- gas-phase oxidative addition Rh(C2H4)(acac) + NH3 → RhH(C2H4)(acac)(NH2), acac: acetylacetonate: r²SCAN-D4//ωB97X-D3(BJ) (remark: the same calculation in ωB97M-V missed its lab check on activation energies) enthalpy of activation at 298 K (singlet pathway, from separated reactants) -27.9 kJ/mol
- gas-phase reaction AsH2(OtBu) → AsH2(OH) + Me2C=CH2: PBE0-D3(BJ) (remark: not checked against measurements) one-step enthalpic barrier at 298 K 220.5 kJ/mol, entropy change from reactants to transition state at 298 K and 1 bar, one step 18 J/(mol K)
- gas-phase reaction SiCl3OCH(CH3)2 → CH3CHCH2 + SiCl3OH: rev-vdW-DF2//PBE0-D3(BJ) (remark: the same calculation in ωB97M-V missed its lab check on main-group barriers) enthalpy barrier at 298 K for one step 188.9 kJ/mol
- gas-phase reaction Sc(iBu)3 → ScH(iBu)2 + Me2C=CH2: PBE0-D3(BJ) (remark: not checked against measurements; the saddle lies below the separated products) one-step enthalpic barrier at 298 K 65.7 kJ/mol, entropy change from reactants to transition state at 298 K and 1 bar, one step -4 J/(mol K)
- the gas-phase reaction Ti(NMe2)3(O2CH) → TiH(NMe2)3 + CO2: CCSD(T)//PBE0-D3(BJ) (remark: not checked against measurements) one-step enthalpic barrier at 298 K 181.8 kJ/mol
- gas-phase reaction WH6 + NH3 → WH5(NH2) + H2: CCSD(T)//PBE0-D3(BJ) (remark: not checked against measurements; the reactants first form a complex; the barrier from the reactants' complex may be much higher) single-step enthalpy barrier at 298 K from separated reactants -1.9 kJ/mol
- gas-phase reaction In(NMe2)3 + NH3 → In(NH2)(NMe2)2 + HNMe2: CCSD(T)//PBE0-D3(BJ) (remark: not checked against measurements; the saddle lies below the separated products; the reactants first form a complex; the barrier from the reactants' complex may be much higher) single-step enthalpy barrier at 298 K from separated reactants -19.8 kJ/mol
- gas-phase oxidative addition Rh(C2H4)(acac) + H2O → RhH(C2H4)(acac)(OH), acac: acetylacetonate: PW6B95-D3(BJ)//ωB97X-D3(BJ) (remark: the same calculation in ωB97M-V missed its lab check on activation energies) enthalpy of activation at 298 K (singlet pathway, from separated reactants) 15.9 kJ/mol
- gas-phase reaction BCl2(NHEt) → BHCl2 + HN=CHMe: CCSD(T)//PBE0-D3(BJ) (remark: not checked against measurements) one-step enthalpic barrier at 298 K 246.6 kJ/mol
- the gas-phase oxidative addition Ir(hfac)(CO)2 + H2 → IrH2(hfac)(CO)2, hfac: hexafluoroacetylacetonate: PW6B95-D3(BJ)//ωB97X-D3(BJ) (remark: the same calculation in ωB97M-V missed its lab check on activation energies) enthalpy of activation at 298 K (singlet pathway, from separated reactants) 98.0 kJ/mol
- the gas-phase silylation Mo((CH3)3CN)2(N(CH3)2)2 + SiH4 → Mo((CH3)3CN)2(N(CH3)2)(SiH3) + HN(CH3)2: PBE0-D3(BJ)//ωB97X-D3(BJ) (remark: not checked against measurements) enthalpy of activation at 298 K (singlet pathway, from separated reactants) 107.2 kJ/mol
- gas-phase reaction TaF4(NHMe) → TaHF4 + HN=CH2: CCSD(T)//PBE0-D3(BJ) (remark: not checked against measurements; the saddle lies below the separated products) one-step enthalpic barrier at 298 K 198.7 kJ/mol
- gas-phase oxygen transfer Ir(acac)(CO) + N2O → IrO(acac)(CO) + N2, acac: acetylacetonate: ωB97M-V//ωB97X-D3(BJ) (remark: this method missed its lab check on activation energies; strong spin-orbit coupling is left out) transition-state enthalpy relative to the separated reactants at 298 K for the triplet pathway 61.5 kJ/mol
- gas-phase silylation Rh(acac)3 + SiH4 → Rh(SiH3)(acac)2 + Hacac, Hacac: acetylacetone (enol), acac: acetylacetonate: ωB97M-V//ωB97X-D3(BJ) (remark: not checked against measurements; part of the path wasn't followed, so the barrier may be higher) enthalpy of activation at 298 K (singlet pathway, from separated reactants) 121.7 kJ/mol
- gas-phase reaction SiH2Me2 + NH3 → SiH2Me(NH2) + CH4: r²SCAN-D4//PBE0-D3(BJ) (remark: not checked against measurements; the barrier from the reactants' complex may be much higher) single-step enthalpy barrier at 298 K from separated reactants 192.8 kJ/mol
- gas-phase abstraction Cu(iPr-amd) + Cl → Cu(CH3CH(CH3)NC(CH3)NC(CH3)CH3) + HCl, iPr-amd: N,N'-diisopropylacetamidinate: PW6B95-D3(BJ)//ωB97X-D3(BJ) (remark: the same calculation in ωB97M-V missed its lab check on activation energies; the saddle lies below the separated products) activation enthalpy at 298 K relative to the separated reactants on the doublet surface -141.8 kJ/mol
- abstraction reaction ScCl₃ + CH₃ → ScCl₂ + CH₃Cl in the gas phase: CCSD(T)//ωB97X-D3(BJ) (remark: the same calculation in ωB97M-V missed its lab check on activation energies; the saddle lies below the separated products; its basis overbinds saddles with such heavy atoms, so the barrier is probably too low) activation enthalpy at 298 K relative to the separated reactants on the doublet surface 109.0 kJ/mol
- the gas-phase silylation Al(CH3)3 + SiH4 → Al(SiH3)(CH3)2 + CH4: CCSD(T)//ωB97X-D3(BJ) (remark: not checked against measurements) enthalpy of activation at 298 K (singlet pathway, from separated reactants) 136.4 kJ/mol
- vapor-phase conversion of TaBr₅ and Si₂H₆ into TaHBr₄ and SiH₃SiH₂Br by exchange of ligands: r²SCAN-D4//ωB97X-D3(BJ) (remark: not checked against measurements) enthalpy of activation at 298 K (singlet pathway, from separated reactants) 71.1 kJ/mol
- gas-phase reaction InMe2(NEtMe) → InMe2(NHMe) + C2H4: CCSD(T)//PBE0-D3(BJ) (remark: not checked against measurements) one-step enthalpic barrier at 298 K 261.8 kJ/mol
- the gas-phase protolysis TiCpCl3 + CH3OH → Ti(CH3O)CpCl2 + HCl: PW6B95-D3(BJ)//ωB97X-D3(BJ) (remark: the same calculation in ωB97M-V missed its lab check on activation energies) enthalpy of activation at 298 K (singlet pathway, from separated reactants) 33.9 kJ/mol
- the gas-phase reaction SbH2Et → SbH + C2H6: ωB97M-V//PBE0-D3(BJ) (remark: not checked against measurements; the products need a change of spin) one-step enthalpic barrier at 298 K 179.5 kJ/mol, one-step free-energy barrier, ΔG‡, at T = 298 K and p = 1 bar 178 kJ/mol, one-step free-energy barrier, ΔG‡, at T = 500 K and p = 1 bar 176 kJ/mol, one-step free-energy barrier, ΔG‡, at T = 700 K and p = 1 bar 176 kJ/mol
- the gas-phase reaction Si(vinyl)F3 → SiHF3 + C2H2: PBE0-D3(BJ) (remark: not checked against measurements) one-step enthalpic barrier at 298 K 373.6 kJ/mol, entropy change from reactants to transition state at 298 K and 1 bar, one step -7 J/(mol K)
- the gas-phase oxidative addition MoCl4 + NH3 → MoH(NH2)Cl4: PW6B95-D3(BJ)//ωB97X-D3(BJ) (remark: the same calculation in ωB97M-V missed its lab check on activation energies) transition-state enthalpy relative to the separated reactants at 298 K for the triplet pathway 250.6 kJ/mol